formula, space group, system, theory, remark, result
triclinic AgGa4P3Se2, P1, -, r²SCAN+rVV10, -, magnetic moment per atom 0.00 μ_B/atom
triclinic AgSbSe, P-1, (1-10)-oriented surface, r²SCAN+rVV10, -, surface energy σ 0.46 J m⁻²
AlRhZrO5, P63mc, -, r²SCAN, -, density 5.90 g/cm3; formation energy with respect to competing phases 187 meV atom⁻¹; cohesive energy 6.16 eV atom⁻¹
tetragonal Au2CoFe, P4/nmm, -, r²SCAN, the magnetic order is undecided, magnetic moment per atom 1.21 μ_B/atom
hexagonal trizirconium tetranitride, P63/m, -, r²SCAN, -, magnetic moment per atom 0.00 μ_B/atom
monoclinic Ge2Se7W, P2, -, r²SCAN+rVV10, -, V/N 26.6 Å³/atom
hexagonal Co3Ni4Pt, P-6m2, -, r²SCAN, -, largest atomic magnetic moment 2.06 Bohr magnetons; saturation magnetic polarisation Js 1.19 T; magnitude of the spin polarization at the Fermi level 68 %; energy by which FM order is favored over the best competing order 97 meV per magnetic atom
PbAlF7, P2/c, -, r²SCAN, -, density 5.78 g/cm3; cohesive energy 4.21 eV atom⁻¹